Simulation summary

At the RPBE ΔSCF on r2SCAN+rVV10 geometries level, a surface Co atom (bonded to 7 Si, and to P of the adsorbate; 2.0 Å below the adsorbate-free surface's top heavy atom) beside reacted PCl3 (split into P (on Co and Si), 2 × Cl (on Si) and Cl (on Co and Si)) on bare CoSi2(111) slab whose topmost trilayer is Si–Co–Si (coverage 0.91 per nm²) (remark: its lab check passed, but had no case like this; other products may be lower) shows a core-level Co 2p3/2 binding-energy shift (relative to the substrate's own line) of -0.08 eV.
At the DFT (r2SCAN) level, hexagonal titanium diboride (#191) (AlB2-type structure, in shear on (10-10) along [-12-10], other stresses relaxed) shows a strain energy (at 1.4% shear strain) of 1.6 meV/atom, a strain energy (at 3.5% shear strain) of 9.9 meV/atom, a strain energy (at 7% shear strain) of 39.6 meV/atom, a strain energy (at 10.5% shear strain) of 88.3 meV/atom, a strain energy (at 14% shear strain) of 155.1 meV/atom and a strain energy (at 17.5% shear strain) of 238.3 meV/atom.
At the r2SCAN with half a core hole level, an O atom (of a hydroxyl; neighbours In at 2.20 Å (which has 6 O), In at 2.23 Å (6 O), In at 2.29 Å (6 O); H at 0.995 Å; 1.0 Å from the defect) at interstitial H (charge +1; as a hydroxyl; nearest metals In at 2.6 Å, In at 2.7 Å, In at 2.7 Å, In at 2.8 Å and In at 3.0 Å) in In-Zn-O in the amorphous phase (In:Zn at. ratio 5:1) (1 eV broadening, energy scale calibrated to ZnO's measured peak) (remark: not checked against measurements; a learned potential made the glass) shows a peak cross-section of the O K-edge absorption (1st of 2 peaks) of 0.82 Mb and a peak cross-section of the O K-edge absorption (2nd of 2 peaks) of 1.74 Mb.
According to hybrid DFT (HSE06), an In-for-Ga substitution next to H in an interstitial position (In_Ga–H_i) in alpha-gallium nitride (in its lowest form at each charge) (remark: not checked against measurements) has a lowest principal value of the elastic dipole (positive if it expands the crystal) (charge -1, Fermi level at the valence band top) of 11.6 eV, a middle principal value of the elastic dipole (positive if it expands the crystal) (charge -1, Fermi level at the valence band top) of 12.4 eV and a highest principal value of the elastic dipole (positive if it expands the crystal) (charge -1, Fermi level at the valence band top) of 17.2 eV.
According to DD-PBE0 on HSE06 geometries, C on Si's site next to C on Si's site in 4H-SiC (P63mc) (4H polytype, charge +1, spin 1/2, on the quasi-cubic site of Si and the quasi-cubic site of Si, about C1 symmetry, nucleus: Si with 4 C at 1.87 to 1.90 Å, 1.9 Å from the atom with the most spin) has a net spin on the atom (in its Voronoi cell) of 0.009 electrons.
At the hybrid DFT (HSE06) level, In at a substitutional site next to P at a substitutional site (In_Ge–P_Ge) in diamond-cubic germanium (in its lowest form at each charge) shows an isotropic principal value of the elastic dipole (positive if it expands the crystal) (charge 0) of 2.7 eV.
At the DFT-PBEsol level, a single Pd adatom on bare α-Al2O3(0001) (remark: the same calculation in r2SCAN+rVV10 missed its lab check on barriers) shows a hopping diffusion barrier in the easiest direction of 0.290 eV.
According to DFT (r2SCAN), an O atom (of a hydroxyl; neighbours Zn at 1.97 Å (which has 4 O), Zn at 2.02 Å (4 O), Zn at 2.14 Å (4 O); H at 0.969 Å; 0.97 Å from the defect) at interstitial H (charge -1; as a hydroxyl; nearest metals Zn at 2.5 Å, Zn at 2.6 Å, Zn at 2.7 Å, Zn at 2.8 Å and Zn at 2.9 Å) in In-Zn-O in the amorphous phase (In:Zn at. ratio 1:2) (remark: not checked against measurements; a learned potential made the glass; it may ionize in a larger cell; metals trap two of the electrons, and in HSE06 such forms are almost never as stable as charge +1; includes a lasting rearrangement of the glass; without the cell's charged background, about 0.2 eV higher per unit of positive charge; with the core hole its sign may differ) has an initial-state O 1s binding-energy shift (relative to its element's mean in the defect-free film) of 0.95 eV and an initial-state O 1s binding-energy shift (relative to the same atom without the defect) of 0.57 eV.
At the CCSD(T)//PBE0-D3(BJ) level, the gas-phase reaction CrCp2 + HF → CrCpF + CpH (remark: not checked against measurements; a ground state's spin is unsure; the program warned about an electronic state) shows a reaction enthalpy at 298 K of 87.3 kJ/mol.
According to HSE06-D3(BJ)//r2SCAN+rVV10, the reaction O-H* + Si2Cl6 → O-Si(SiCl3)Cl2* + HCl (first ligand exchange; SiCl3 = trichlorosilyl) on monoclinic HfO2(-111) hydroxylated to 2.3 terminal OH/nm² and 2.3 bridging OH/nm², with 2.3 H2O/nm² (1.31 nm² cell) (remark: not checked against measurements) has a reaction energy (from the separated reactants to the separated products, at the best site found) of -1.18 eV.
According to RPBE on r2SCAN+rVV10 geometries, a shorted capacitor of tetragonal (P4mm) BaTiO3 (001) between Pt(001) electrodes (17 cation planes thick, ending in TiO2, fcc Pt strained to fit the film, abrupt single-domain model, with Al in place of all the outermost cations at its top interface, polarized toward the top interface, reached by spontaneous reversal from the opposite polarity) (remark: the same calculation in HSE06 missed its lab check; carriers spilled into the film in r2SCAN+rVV10, so barriers and fields reflect a pinned band edge, not the interface) has an electron barrier (interface that the polarization points away from) of 0.26 eV, an electron barrier (interface that the polarization points toward) of -0.20 eV, a hole barrier (interface that the polarization points away from) of 1.64 eV and a hole barrier (interface that the polarization points toward) of 2.10 eV.
According to RPBE//rev-vdW-DF2, the reaction Ru(cymene)(chd)* + O* → Ru(cyclo[C(C(CH3)2)CHCHC(CH3)CHCH])(chd)* + OH* on Ru(0001) precovered with 7.5 O per nm² (1.59 nm² cell, chd: 1,3-cyclohexadiene, cymene: p-cymene) (remark: includes a transfer of charge that depends on the cell, and is probably overstated) has an activation barrier from the separately adsorbed reactants of 1.06 eV.
At the HSE06+rVV10 on r2SCAN+rVV10 geometries level, Pb/h-BN free-standing monolayer with a pentagon-heptagon grain boundary, tilt angle 21.8°, homoelemental N-N bonds (one Pb atom) (remark: the same calculation in r2SCAN+rVV10 missed its lab check) shows a binding energy (at its deepest site, against the free atom, positive if bound) of 1.08 eV, an energy relative to the free atom (at the transition state for passing through) of 4.24 eV, an energy relative to an adatom on the pristine sheet (at its deepest site) of -0.58 eV and an energy relative to an adatom on the pristine sheet (at the transition state for passing through) of 4.74 eV.
At the r2SCAN+rVV10 on rescaled r2SCAN geometries level, B in an interstitial position (B_i) in hexagonal vanadium aluminum carbide (#194) (most stable site, B next to 3 Al and 3 V, B taken from α-rhombohedral B) (remark: not checked against measurements) shows a solution energy (without zero-point energy) of 1.80 eV.
At the r2SCAN+rVV10 level, polar orthorhombic (Pca21) ZrO2 ((101) film at +1% biaxial strain, uniform polarization reversal with oxygen crossing the cation planes, through Pbcm) (remark: not checked against measurements) shows a switching barrier of 148.9 meV per formula unit, a spontaneous polarization (half the charge switched along c) of 67.9 μC/cm² and a spontaneous polarization (normal to the film) of 48.4 μC/cm².
According to binary-encounter-Bethe (BEB) theory on G0W0 levels//ωB97X-D3(BJ), gaseous SOI2 (name: diiodooxosulfur) (remark: this method missed its lab check) has a peak total electron-impact ionization cross section of 15.4 Å².
According to optB86b-vdW on r2SCAN geometries, dissolved Nb in hexagonal molybdenum phosphide (#187) (rich limits set by the pure elements or spontaneous vacancies, ignoring other compounds) (remark: the same calculation in r2SCAN missed its lab check; this route is in doubt) has an equilibrium activation energy of diffusion by Mo vacancies, from its most stable site (Mo-rich) of 6.26 eV and an equilibrium activation energy of diffusion by Mo vacancies, from its most stable site (P-rich) of 4.89 eV.
At the LAK on r2SCAN geometries level, an O atom (bonded to 3 Ga; 3.29 Å from the defect) at an O vacancy holding one H (charge +1; as H on metal; the missing O was bonded to 3 Ga; nearest metals Ga at 1.8 Å, Ga at 2.1 Å, Ga at 2.9 Å, Ga at 3.1 Å and Ga at 3.7 Å) in amorphous Ga-Zn oxide (Ga:Zn = 5:1) (remark: such values missed their lab check; a learned potential made the glass; includes a lasting rearrangement of the glass) shows a quadrupole coupling C_Q of ¹⁷O of 5.84 MHz.
At the PBEsol ΔSCF on r2SCAN+rVV10 geometries level, a surface Ga atom (bonded to 5 O, and to O of the adsorbate; 1.6 Å below the adsorbate-free surface's top heavy atom) beside intact adsorbed HCOOH on pristine β-Ga2O3(010) (coverage 0.73 per nm²) (remark: its lab check passed, but had no case like this; the surface is metastable, as it has a lower form; at best metastable, as a reacted form is lower; a bond of the surface opens) shows a core-level Ga 2p3/2 binding-energy shift (relative to the substrate's own line) of 0.06 eV.
According to LAK on r2SCAN geometries, an O atom (bonded to 4 In; 3.12 Å from the defect) at an O vacancy (charge 0; the missing O was bonded to 4 In; nearest metals In at 2.0 Å, In at 2.1 Å, In at 2.3 Å, In at 2.8 Å and In at 3.4 Å) in In2O3 in the amorphous phase (remark: such values missed their lab check; a learned potential made the glass; the structure isn't a minimum in HSE06; it may ionize in a larger cell) has a quadrupole coupling C_Q of ¹⁷O of -1.89 MHz.
According to ωB97M-V/SMD//B3LYP-D4, the intermediate in the aqueous cleavage of the Ge-O bond of Ge(GeH3)2(OH)-OGeH3 (a cluster model of germanium's native oxide) by acid hydrolysis with H3O⁺ (3 further explicit waters, etchant at 1 mol/L, associative path; at this point: adduct) has a Ge-O Wiberg bond order (bond to the leaving group) of 0.49, an intrinsic atomic orbital charge on the central Ge of 0.86 e and an intrinsic atomic orbital charge on the leaving O of -0.77 e.
According to harmonic transition-state theory on RPBE//rev-vdW-DF2, the surface reaction MoF5(a) → MoF4(a) + F(a) on the Si termination of Mo3Si(110) in the presence of 8.9 preadsorbed Si atoms per nm² (1.35 nm² cell) (remark: may be too fast, as any rise to the separated fragments isn't counted) has a log10 of the forward rate constant in s⁻¹ (200 °C) of 12.0, a log10 of the forward rate constant in s⁻¹ (300 °C) of 12.3, a log10 of the forward rate constant in s⁻¹ (400 °C) of 12.4 and a log10 of the reaction probability per collision from the gas (300 °C) of -0.4.
At the binary-encounter-Bethe (BEB) theory on G0W0 levels//ωB97X-D3(BJ) level, gaseous SO (name: sulfur monoxide) (remark: this method missed its lab check) shows a peak total electron-impact ionization cross section of 4.68 Å².
According to RPBE//rev-vdW-DF2, the elementary step H2* → 2 H* on the Al/Sc-terminated (111) surface of Al3Sc bearing 8.6 preadsorbed CH3 per nm² (1.16 nm² cell) (remark: it binds differently on the clean surface) has an energy of the transition state less that on the clean surface, both relative to the gas of 0.37 eV.